Relaxed structures from a DFT study of Si on Sb's site at the Sb core of the 90° Shockley partial in GaSb (F-43m)

They can include metastable forms and reference structures, such as a clean host or a free molecule. Learned potentials proposed many of the starting structures, and made any amorphous part.

The defect in the dipole's cell (Ga288Sb287Si, charge +1), relaxed in r2SCAN:
576
Lattice="21.2393 -21.3152 0.0118 23.7565 21.3152 -0.032 0 0 17.3492" pbc="T T T"
Sb 22.113 -18.205 0.012
Ga 24.592 -17.306 0.012
Sb 16.964 -14.643 0.009
Sb 24.482 -14.647 0.008
Ga 19.471 -13.752 0.012
Ga 26.951 -13.712 0.003
Sb 11.88 -11.097 0.019
Sb 19.438 -11.087 0.008
Sb 26.922 -11.068 0
Ga 21.946 -10.206 0.005
Sb 21.982 -7.544 0.006
Sb 29.444 -7.545 -0.005
Ga 24.49 -6.654 0.002
Ga 31.937 -6.663 0.016
Ga 9.308 -6.621 0.016
Ga 16.98 -6.646 0
Sb 9.216 -3.952 0.018
Sb 17.105 -3.982 -0.005
Sb 24.613 -3.992 0.003
Sb 32.036 -4.011 0.019
Ga 4.149 -3.103 0.018
Ga 19.656 -3.107 0.001
Ga 27.124 -3.097 -0.004
Sb 20.013 -0.458 0.001
Ga 1.22 0.45 0.03
Sb 38.34 3.046 0.002
Sb 22.862 3.105 -0.004
Sb 15.523 3.232 0
Ga 25.387 4.009 -0.005
Ga 40.829 4.01 -0.012
Ga 18.001 4.056 0
Sb 33.098 6.601 0.024
Sb 18.071 6.69 0.006
Sb 25.507 6.668 -0.003
Ga 28.031 7.545 0
Ga 35.624 7.521 -0.007
Ga 20.557 7.565 -0.003
Sb 13.123 10.184 -0.015
Sb 20.578 10.213 0.002
Sb 28.068 10.212 -0.002
Ga 15.61 11.05 0.027
Ga 23.066 11.108 -0.007
Ga 30.586 11.095 0.012
Sb 23.024 13.767 -0.01
Sb 30.559 13.768 -0.005
Ga 18.051 14.582 -0.013
Ga 25.518 14.656 -0.012
Sb 25.406 17.316 -0.019
Ga 20.394 18.18 -0.016
Sb 3.764 -0.446 0.096
Ga 8.594 0.434 0.08
Ga 33.093 3.908 0.066
Sb 15.58 13.686 0.07
Ga 34.505 -3.036 0.213
Ga 14.952 0.671 0.333
Si 35.04 -0.704 0.722
Ga 12.66 0.661 1.337
Sb 37.482 -0.659 1.86
Sb 13.23 -3.859 2.006
Sb 11.877 3.152 2.026
Sb 30.624 -11.097 2.146
Ga 13.174 -6.551 2.096
Ga 15.858 -3.045 2.143
Sb 31.15 -0.503 2.106
Ga 26.286 0.457 2.09
Ga 42.497 0.464 2.138
Sb 26.645 3.105 2.15
Ga 7.03 4.057 2.122
Ga 14.292 4.143 2.133
Ga 9.415 7.589 2.101
Ga 24.119 18.194 2.148
Sb 18.377 -18.197 2.175
Ga 20.867 -17.296 2.181
Sb 20.742 -14.641 2.176
Sb 28.183 -14.619 2.153
Ga 15.647 -13.798 2.177
Ga 23.235 -13.755 2.173
Sb 15.647 -11.107 2.17
Sb 23.195 -11.098 2.17
Ga 33.125 -10.282 2.16
Ga 10.624 -10.165 2.192
Ga 18.169 -10.208 2.179
Ga 25.685 -10.202 2.171
Sb 33.111 -7.657 2.163
Sb 10.636 -7.465 2.18
Sb 18.21 -7.533 2.186
Sb 25.715 -7.549 2.169
Ga 20.737 -6.657 2.177
Ga 28.21 -6.671 2.159
Sb 5.455 -3.967 2.195
Sb 20.867 -3.992 2.184
Sb 28.313 -4.017 2.16
Ga 30.808 -3.152 2.17
Ga 37.974 -3.248 2.163
Ga 23.395 -3.094 2.168
Ga 7.966 -3.024 2.229
Sb 16.411 -0.427 2.243
Sb 23.733 -0.443 2.151
Ga 18.905 0.448 2.202
Ga 5.075 0.458 2.248
Sb 4.59 3.103 2.171
Sb 19.155 3.105 2.172
Ga 36.909 3.85 2.153
Ga 21.652 4 2.168
Ga 29.219 3.962 2.153
Sb 29.301 6.64 2.161
Sb 36.881 6.563 2.151
Sb 21.77 6.658 2.167
Sb 14.352 6.755 2.171
Ga 31.846 7.501 2.204
Ga 16.85 7.56 2.176
Ga 24.269 7.56 2.166
Sb 16.853 10.194 2.191
Sb 24.309 10.222 2.165
Sb 31.871 10.198 2.179
Ga 19.333 11.087 2.171
Ga 26.815 11.113 2.164
Sb 19.288 13.735 2.168
Sb 26.79 13.779 2.161
Ga 21.765 14.636 2.161
Ga 29.299 14.68 2.167
Sb 21.647 17.291 2.151
Sb 23.765 20.853 2.156
Ga 35.58 -6.792 2.269
Sb 34.295 2.952 2.266
Sb 35.534 -4.166 2.354
Sb 7.665 -0.36 2.413
Ga 33.681 0.314 2.426
Sb 12.669 -0.376 3.871
Ga 38.594 0.42 4.126
Ga 12.074 -2.975 4.226
Sb 41.193 -0.464 4.235
Ga 29.904 0.438 4.218
Ga 10.675 4.103 4.226
Sb 22.119 -18.203 4.349
Sb 16.959 -14.657 4.339
Sb 24.473 -14.653 4.343
Ga 19.469 -13.764 4.342
Ga 26.953 -13.766 4.337
Sb 19.441 -11.1 4.341
Sb 26.902 -11.119 4.335
Ga 29.386 -10.25 4.321
Ga 14.39 -10.162 4.328
Ga 21.948 -10.216 4.339
Sb 21.988 -7.554 4.338
Sb 29.382 -7.618 4.329
Sb 14.411 -7.466 4.303
Ga 31.882 -6.84 4.332
Ga 24.491 -6.655 4.334
Sb 31.887 -4.226 4.324
Sb 39.203 -4.063 4.348
Sb 24.616 -3.998 4.331
Ga 19.622 -3.085 4.349
Ga 27.123 -3.106 4.323
Sb 27.406 -0.453 4.293
Ga 1.24 0.458 4.327
Sb 15.442 3.104 4.279
Sb 22.877 3.106 4.333
Sb 30.446 3.056 4.347
Sb 38.302 3.077 4.3
Sb 8.201 3.226 4.324
Ga 17.93 3.985 4.334
Ga 25.405 4.004 4.321
Ga 40.822 3.994 4.3
Sb 18.04 6.641 4.343
Sb 10.652 6.735 4.256
Sb 25.522 6.67 4.328
Ga 20.531 7.532 4.334
Ga 35.627 7.501 4.328
Ga 13.129 7.6 4.338
Ga 28.047 7.558 4.325
Sb 13.116 10.223 4.341
Sb 20.564 10.186 4.334
Sb 28.093 10.233 4.328
Ga 23.052 11.092 4.334
Ga 30.616 11.141 4.337
Sb 23.013 13.751 4.329
Sb 30.623 13.832 4.329
Ga 18.048 14.605 4.341
Ga 25.505 14.641 4.326
Sb 25.384 17.3 4.318
Ga 20.398 18.203 4.31
Ga 24.597 -17.304 4.351
Sb 11.881 -11.111 4.353
Ga 16.956 -6.609 4.351
Ga 9.39 -6.502 4.358
Sb 17.049 -3.934 4.362
Sb 9.412 -3.789 4.359
Ga 4.117 -3.118 4.352
Sb 3.751 -0.457 4.352
Sb 19.994 -0.436 4.423
Ga 15.154 0.431 4.393
Ga 22.546 0.453 4.358
Ga 33.075 3.863 4.437
Sb 33.098 6.57 4.395
Ga 15.618 11.041 4.366
Sb 15.595 13.669 4.4
Ga 34.301 -3.282 4.538
Ga 8.781 0.658 4.682
Sb 33.818 -0.685 4.994
Ga 11.066 0.646 5.691
Sb 31.179 -0.667 6.245
Sb 37.664 -0.507 6.41
Ga 42.47 0.452 6.403
Sb 11.824 3.136 6.375
Ga 9.425 7.575 6.445
Sb 18.348 -18.206 6.507
Ga 20.846 -17.309 6.515
Sb 20.729 -14.651 6.515
Sb 28.181 -14.611 6.522
Ga 23.226 -13.768 6.514
Ga 15.695 -13.749 6.507
Sb 15.67 -11.075 6.493
Sb 23.184 -11.109 6.511
Sb 30.628 -11.102 6.488
Ga 10.625 -10.173 6.521
Ga 18.189 -10.198 6.507
Ga 25.675 -10.218 6.502
Ga 33.117 -10.25 6.522
Sb 25.697 -7.567 6.506
Sb 33.108 -7.624 6.528
Sb 10.635 -7.474 6.522
Sb 18.228 -7.533 6.502
Ga 20.752 -6.657 6.505
Ga 28.192 -6.707 6.5
Ga 13.169 -6.555 6.492
Sb 28.262 -4.062 6.502
Sb 5.429 -4 6.511
Sb 20.883 -3.997 6.502
Sb 13.218 -3.861 6.479
Ga 30.754 -3.265 6.473
Ga 37.957 -3.171 6.504
Ga 23.411 -3.1 6.502
Ga 7.928 -3.048 6.508
Sb 23.766 -0.451 6.513
Ga 26.281 0.472 6.487
Sb 4.589 3.118 6.51
Sb 19.131 3.094 6.508
Sb 26.63 3.118 6.5
Ga 14.309 4.005 6.464
Ga 21.644 3.987 6.497
Ga 29.183 3.997 6.488
Ga 37.033 3.972 6.512
Ga 7.041 4.068 6.52
Sb 21.764 6.65 6.502
Sb 36.945 6.646 6.496
Sb 14.331 6.655 6.487
Sb 29.289 6.663 6.502
Ga 16.819 7.528 6.511
Ga 24.268 7.545 6.496
Ga 31.83 7.529 6.532
Sb 16.841 10.171 6.532
Sb 24.306 10.208 6.499
Sb 31.865 10.216 6.512
Ga 19.327 11.061 6.501
Ga 26.813 11.095 6.497
Sb 19.294 13.708 6.495
Sb 26.779 13.76 6.493
Ga 21.761 14.644 6.494
Ga 29.286 14.652 6.492
Sb 21.649 17.304 6.483
Ga 24.123 18.206 6.486
Sb 23.784 20.869 6.459
Ga 35.597 -6.799 6.582
Ga 15.812 -3.008 6.553
Sb 7.332 -0.431 6.614
Ga 4.851 0.455 6.557
Ga 18.679 0.451 6.581
Sb 34.516 3.042 6.627
Sb 35.561 -4.172 6.653
Sb 16.076 -0.347 6.736
Ga 35.227 0.461 6.919
Sb 11.063 -0.411 8.206
Ga 30.168 0.441 8.539
Ga 38.896 0.431 8.535
Sb 14.444 -7.515 8.639
Ga 11.72 -3.006 8.553
Sb 27.571 -0.457 8.594
Sb 41.38 -0.468 8.62
Sb 30.482 3.087 8.634
Ga 10.69 4.085 8.559
Sb 10.644 6.714 8.612
Sb 22.109 -18.206 8.686
Ga 24.589 -17.309 8.687
Sb 24.479 -14.65 8.683
Sb 16.965 -14.64 8.683
Ga 19.473 -13.751 8.686
Ga 26.948 -13.717 8.677
Sb 11.881 -11.101 8.694
Sb 19.439 -11.086 8.683
Sb 26.915 -11.075 8.675
Ga 14.402 -10.196 8.667
Ga 21.947 -10.205 8.68
Ga 29.409 -10.207 8.657
Sb 29.427 -7.562 8.67
Sb 21.983 -7.543 8.681
Ga 24.492 -6.654 8.677
Ga 31.919 -6.699 8.691
Ga 9.308 -6.623 8.691
Ga 16.981 -6.646 8.674
Sb 39.201 -4.101 8.651
Sb 9.216 -3.954 8.693
Sb 17.107 -3.982 8.669
Sb 24.617 -3.992 8.677
Sb 31.967 -4.049 8.691
Ga 4.147 -3.103 8.692
Ga 19.658 -3.107 8.675
Ga 27.13 -3.097 8.669
Sb 20.016 -0.458 8.674
Ga 1.214 0.449 8.703
Ga 22.532 0.456 8.655
Sb 8.265 3.112 8.66
Sb 22.864 3.105 8.67
Sb 38.341 3.058 8.673
Sb 15.523 3.233 8.675
Ga 33.084 3.899 8.742
Ga 25.391 4.007 8.667
Ga 40.835 4.013 8.661
Ga 18 4.058 8.675
Sb 33.102 6.595 8.697
Sb 18.07 6.693 8.681
Sb 25.509 6.667 8.671
Ga 28.033 7.543 8.674
Ga 35.63 7.516 8.665
Ga 13.132 7.556 8.651
Ga 20.556 7.566 8.671
Sb 13.123 10.184 8.66
Sb 20.577 10.214 8.675
Sb 28.069 10.21 8.672
Ga 15.61 11.048 8.702
Ga 23.065 11.109 8.667
Ga 30.589 11.09 8.684
Sb 15.58 13.684 8.745
Sb 23.023 13.767 8.663
Sb 30.56 13.765 8.67
Ga 18.054 14.574 8.658
Ga 25.517 14.656 8.662
Sb 25.405 17.317 8.655
Ga 20.398 18.18 8.656
Sb 3.76 -0.446 8.771
Ga 8.594 0.434 8.755
Ga 34.468 -3.261 8.872
Ga 14.951 0.672 9.008
Sb 34.981 -0.679 9.369
Ga 12.66 0.661 10.012
Sb 37.623 -0.661 10.582
Sb 13.23 -3.86 10.68
Sb 11.877 3.152 10.701
Sb 28.183 -14.619 10.828
Ga 23.235 -13.755 10.848
Sb 15.648 -11.107 10.845
Sb 23.195 -11.098 10.845
Sb 30.625 -11.097 10.821
Ga 33.126 -10.282 10.837
Ga 25.685 -10.202 10.847
Sb 33.113 -7.656 10.843
Sb 25.714 -7.549 10.845
Ga 28.21 -6.672 10.838
Ga 13.174 -6.552 10.77
Sb 28.308 -4.016 10.84
Ga 37.998 -3.276 10.841
Ga 23.398 -3.094 10.843
Ga 15.858 -3.045 10.817
Sb 31.125 -0.502 10.804
Sb 23.735 -0.443 10.823
Ga 26.289 0.457 10.762
Ga 42.495 0.467 10.817
Sb 4.59 3.103 10.845
Sb 19.155 3.105 10.845
Sb 26.646 3.105 10.825
Ga 36.93 3.852 10.842
Ga 21.653 4 10.841
Ga 29.22 3.962 10.834
Ga 7.029 4.057 10.796
Ga 14.292 4.144 10.808
Sb 29.302 6.639 10.836
Sb 36.882 6.564 10.83
Sb 21.769 6.658 10.841
Sb 14.352 6.756 10.846
Ga 9.416 7.589 10.777
Ga 24.269 7.56 10.839
Sb 24.309 10.222 10.839
Ga 19.333 11.086 10.845
Ga 26.815 11.113 10.838
Sb 19.289 13.733 10.843
Sb 26.789 13.779 10.834
Ga 21.765 14.636 10.835
Ga 29.299 14.679 10.84
Sb 21.647 17.291 10.825
Ga 24.119 18.194 10.823
Sb 23.764 20.854 10.833
Sb 18.376 -18.195 10.853
Ga 20.866 -17.295 10.856
Sb 20.741 -14.641 10.852
Ga 15.651 -13.798 10.853
Ga 10.624 -10.168 10.867
Ga 18.17 -10.208 10.854
Sb 10.636 -7.467 10.854
Sb 18.211 -7.533 10.86
Ga 20.738 -6.657 10.852
Sb 5.454 -3.968 10.869
Sb 20.869 -3.992 10.858
Ga 30.805 -3.158 10.87
Ga 7.965 -3.024 10.903
Sb 16.412 -0.427 10.916
Ga 18.906 0.448 10.874
Ga 5.072 0.458 10.922
Ga 31.849 7.494 10.882
Ga 16.849 7.562 10.852
Sb 16.852 10.197 10.869
Sb 31.872 10.194 10.853
Ga 35.588 -6.806 10.956
Sb 34.291 3.001 10.971
Sb 35.551 -4.176 11.069
Sb 7.663 -0.36 11.088
Ga 33.574 0.428 11.33
Sb 12.67 -0.377 12.545
Ga 12.075 -2.975 12.9
Sb 41.204 -0.466 12.923
Ga 29.878 0.445 12.915
Ga 38.617 0.44 12.888
Ga 10.675 4.104 12.901
Sb 10.653 6.735 12.932
Sb 22.119 -18.202 13.024
Ga 24.597 -17.303 13.025
Sb 16.961 -14.655 13.018
Sb 24.473 -14.652 13.018
Ga 19.47 -13.763 13.018
Ga 26.954 -13.765 13.012
Sb 11.881 -11.112 13.029
Sb 19.441 -11.099 13.016
Sb 26.904 -11.117 13.011
Ga 14.39 -10.162 13.004
Ga 21.949 -10.215 13.014
Ga 29.388 -10.248 12.996
Sb 21.988 -7.554 13.013
Sb 29.384 -7.615 13.007
Sb 14.41 -7.466 12.978
Ga 31.885 -6.838 13.013
Ga 24.49 -6.656 13.011
Ga 16.955 -6.609 13.026
Ga 9.39 -6.502 13.031
Sb 31.89 -4.222 13.018
Sb 39.21 -4.073 13.037
Sb 24.614 -3.998 13.008
Sb 17.049 -3.934 13.036
Sb 9.412 -3.789 13.033
Ga 4.117 -3.118 13.026
Ga 19.622 -3.085 13.022
Ga 27.121 -3.108 13.007
Sb 3.749 -0.457 13.027
Sb 27.389 -0.453 12.975
Ga 1.237 0.458 13.005
Ga 22.545 0.454 13.03
Sb 15.443 3.103 12.953
Sb 22.876 3.106 13.006
Sb 30.444 3.06 13.032
Sb 38.307 3.088 12.999
Sb 8.201 3.226 12.998
Ga 17.93 3.985 13.008
Ga 25.404 4.004 12.996
Ga 40.828 3.998 12.982
Sb 18.04 6.64 13.018
Sb 25.522 6.67 13.001
Ga 20.531 7.532 13.008
Ga 35.627 7.5 13.011
Ga 13.129 7.6 13.013
Ga 28.047 7.558 13
Sb 13.117 10.224 13.018
Sb 20.564 10.186 13.009
Sb 28.093 10.234 13.001
Ga 15.618 11.043 13.046
Ga 23.052 11.092 13.008
Ga 30.616 11.141 13.01
Sb 23.013 13.751 13.004
Sb 30.623 13.832 13.002
Ga 18.052 14.596 13.02
Ga 25.505 14.641 13
Sb 25.384 17.3 12.993
Ga 20.402 18.199 12.989
Sb 19.993 -0.437 13.095
Ga 15.155 0.431 13.066
Sb 33.095 6.578 13.084
Sb 15.595 13.671 13.093
Ga 34.298 -3.266 13.249
Ga 33.075 3.875 13.163
Ga 8.781 0.658 13.355
Sb 33.831 -0.674 13.813
Ga 11.066 0.646 14.365
Sb 31.149 -0.671 14.936
Sb 11.824 3.136 15.049
Sb 37.614 -0.514 15.113
Ga 42.471 0.45 15.097
Ga 14.309 4.004 15.138
Ga 9.426 7.578 15.12
Sb 23.785 20.868 15.139
Sb 18.351 -18.207 15.188
Ga 20.848 -17.31 15.191
Sb 20.73 -14.651 15.191
Sb 28.182 -14.609 15.197
Ga 15.689 -13.753 15.185
Ga 23.226 -13.768 15.189
Sb 15.668 -11.078 15.169
Sb 23.185 -11.109 15.187
Sb 30.63 -11.099 15.163
Ga 10.624 -10.17 15.196
Ga 18.187 -10.2 15.182
Ga 25.675 -10.218 15.178
Ga 33.118 -10.245 15.198
Sb 25.697 -7.568 15.182
Sb 33.112 -7.619 15.208
Sb 10.635 -7.472 15.196
Sb 18.226 -7.534 15.177
Ga 20.75 -6.658 15.18
Ga 28.191 -6.707 15.179
Ga 13.169 -6.554 15.166
Sb 28.262 -4.065 15.183
Sb 5.429 -4 15.185
Sb 20.879 -3.998 15.176
Sb 13.218 -3.86 15.153
Ga 30.755 -3.273 15.177
Ga 37.954 -3.167 15.183
Ga 23.406 -3.1 15.178
Ga 7.928 -3.048 15.182
Ga 15.812 -3.008 15.227
Sb 23.756 -0.451 15.188
Ga 4.852 0.456 15.231
Ga 26.266 0.475 15.169
Sb 4.59 3.118 15.184
Sb 19.131 3.093 15.181
Sb 26.625 3.119 15.176
Ga 21.643 3.986 15.171
Ga 29.179 3.998 15.174
Ga 37.014 3.964 15.207
Ga 7.042 4.069 15.195
Sb 21.764 6.649 15.177
Sb 36.939 6.64 15.178
Sb 14.331 6.655 15.161
Sb 29.287 6.665 15.179
Ga 16.82 7.526 15.186
Ga 24.268 7.545 15.17
Ga 31.824 7.54 15.216
Sb 16.843 10.169 15.209
Sb 24.306 10.208 15.173
Sb 31.862 10.223 15.188
Ga 19.328 11.06 15.178
Ga 26.813 11.095 15.171
Sb 19.296 13.707 15.176
Sb 26.779 13.76 15.167
Ga 21.762 14.642 15.17
Ga 29.286 14.652 15.165
Sb 21.65 17.302 15.163
Ga 24.124 18.205 15.162
Ga 35.592 -6.771 15.268
Sb 7.333 -0.431 15.288
Ga 18.68 0.451 15.255
Sb 34.516 2.994 15.331
Sb 35.551 -4.143 15.374
Sb 16.076 -0.347 15.41
Ga 35.187 0.401 15.868
Sb 11.064 -0.411 16.88
Ga 11.721 -3.006 17.228
Ga 30.149 0.439 17.219
Ga 38.868 0.407 17.229
Ga 10.69 4.085 17.234
Ga 14.401 -10.194 17.342
Ga 29.416 -10.193 17.331
Sb 14.444 -7.514 17.314
Sb 39.195 -4.095 17.334
Sb 27.557 -0.455 17.27
Sb 41.362 -0.472 17.302
Ga 22.528 0.456 17.333
Sb 8.266 3.112 17.334
Sb 30.486 3.086 17.31
Sb 10.645 6.714 17.286
Ga 13.133 7.556 17.325
